DFT results

According to LAK on r2SCAN geometries, an O atom (bonded to 1 In, 2 Ga and 1 Zn; 2.46 Å from the defect) at interstitial H (charge -1; as H on metal; nearest metals Ga at 1.6 Å, Zn at 2.0 Å, Ga at 2.6 Å, Zn at 3.1 Å and In at 3.2 Å) in amorphous InGaZnO4 of low density (5.53 g/cm³) (remark: such values missed their lab check; a learned potential made the glass; usually not the lowest form at this charge) has a nuclear quadrupole coupling constant C_Q of ¹⁷O of -1.73 MHz.